{"compound": "amorphous phase of In-Ga-Zn-O with 3:2:1 cation stoichiometry", "system": "O atom (bonded to 3 In and 1 Ga; 3.29 Å from the defect) at an O vacancy (charge 0; the missing O was bonded to 2 In and 1 Ga; nearest metals In at 1.8 Å, In at 2.3 Å, Ga at 2.6 Å, Ga at 3.0 Å and Ga at 3.3 Å)", "method": "HSE06 on r²SCAN geometries", "remark": "such values missed their lab check; a learned potential made the glass; it may ionize in a larger cell", "¹⁷O C_Q [MHz]": 2.06}
{"compound": "InGaZnO4 (amorphous, quench rate = 3 K/ps)", "system": "O atom (bonded to 3 In and 1 Zn; 3.32 Å from the defect) at an O vacancy holding one H (charge +1; as H on metal; the missing O was bonded to 2 In and 1 Zn; nearest metals Zn at 2.1 Å, In at 2.1 Å, In at 2.1 Å, Ga at 3.0 Å and Zn at 3.5 Å)", "method": "HSE06 on r²SCAN geometries", "remark": "such values missed their lab check; a learned potential made the glass", "¹⁷O C_Q [MHz]": -2.75}
{"compound": "amorphous phase of In-Ga-Zn-O with 3:1:1 cation stoichiometry", "system": "O atom (neighbours Ga at 1.82 Å (which has 4 O), Zn at 1.94 Å (4 O), In at 2.13 Å (5 O); 2.5 Å from the defect) at interstitial H (charge -1; as H on metal; nearest metals Zn at 1.7 Å, In at 1.9 Å, Zn at 2.5 Å, Ga at 3.0 Å and In at 3.1 Å)", "method": "r2SCAN", "remark": "such values missed their lab check; a learned potential made the glass; usually not the lowest form at this charge", "¹⁷O C_Q [MHz]": 4.98, "asymmetry η_Q of the quadrupole coupling tensor": 0.16}
{"compound": "amorphous In2O3", "system": "O atom (bonded to 4 In at 2.08 to 2.52 Å), non-defective cell, melt-quench realization 2", "method": "r²SCAN with semicore states", "remark": "such values missed their lab check; a learned potential made the glass", "¹⁷O C_Q [MHz]": -3.52}
{"compound": "amorphous In-Ga-Zn oxide (In:Ga:Zn = 4:2:3)", "system": "O atom (bonded to 1 In and 3 Zn at 1.92 to 2.16 Å), defect-free, quenched sample 6", "method": "r²SCAN with semicore states", "remark": "such values missed their lab check; a learned potential made the glass; the sign means little, as η is near 1", "¹⁷O C_Q [MHz]": -1.83}
{"compound": "amorphous In-Ga-Zn oxide (In:Ga:Zn = 5:1:3)", "system": "O atom (bonded to 1 In and 2 Ga; 2.98 Å from the defect) at an O vacancy holding one H (charge +1; as H on metal; the missing O was bonded to 2 In, 1 Ga and 1 Zn; nearest metals In at 2.0 Å, In at 2.2 Å, Zn at 2.5 Å, Ga at 2.8 Å and Zn at 3.6 Å)", "method": "HSE06 on r²SCAN geometries", "remark": "such values missed their lab check; a learned potential made the glass; the structure isn't a minimum in HSE06", "¹⁷O C_Q [MHz]": 5.31}
{"compound": "amorphous In-Ga-Zn oxide (In:Ga:Zn = 5:1:6)", "system": "O atom (bonded to 1 In and 2 Zn; 2.72 Å from the defect) at interstitial H (charge -1; as H on metal; nearest metals Zn at 1.7 Å, Zn at 1.7 Å, Ga at 2.8 Å, Zn at 3.0 Å and In at 3.1 Å)", "method": "HSE06 on r²SCAN geometries", "remark": "such values missed their lab check; a learned potential made the glass; usually not the lowest form at this charge", "¹⁷O C_Q [MHz]": 3.92}
{"compound": "amorphous ternary oxide containing indium and zinc in a mole ratio of 1 to 3", "system": "O atom (bonded to 2 In and 2 Zn; 3.19 Å from the defect) at interstitial H (charge -1; as a hydroxyl; nearest metals In at 2.4 Å, Zn at 2.5 Å, Zn at 2.6 Å, Zn at 2.8 Å and Zn at 2.9 Å)", "method": "HSE06 on r²SCAN geometries", "remark": "such values missed their lab check; a learned potential made the glass; it may ionize in a larger cell; metals trap two of the electrons, and in HSE06 such forms are almost never as stable as charge +1; includes a lasting rearrangement of the glass", "¹⁷O C_Q [MHz]": 1.75}